Mg₆RhAl₂ intermetallic in P6̄2m by r²SCAN -> solar absorptance αs (flat surface) 25 %, plasmonic quality factor −ε1/ε2 at 532 nm 0.74, 532 nm reflectivity 70 %, light transmittance τv of a layer of thickness 10 nm under daylight illumination 18 %